First-principles data

Q: What does ωB97X-D3(BJ) give for the reactant complex of the gas-phase reaction HfCpCl3 + Si(NH2)4 → Hf(NH2)CpCl2 + SiCl(NH2)3 (singlet; second reactant: a molecular model of an amino group; surface modeled: silicon nitride)?
A: The Hf-Cl distance (bond that the reaction breaks) is 2.50 Å, the Hf-Cl Mayer bond order (bond that the reaction breaks) is 0.87, the Si-N distance (bond that the reaction breaks) is 1.78 Å, the Si-N Mayer bond order (bond that the reaction breaks) is 0.96, the Hf-N distance (bond that the reaction forms) is 2.38 Å and the Hf-N Mayer bond order (bond that the reaction forms) is 0.48.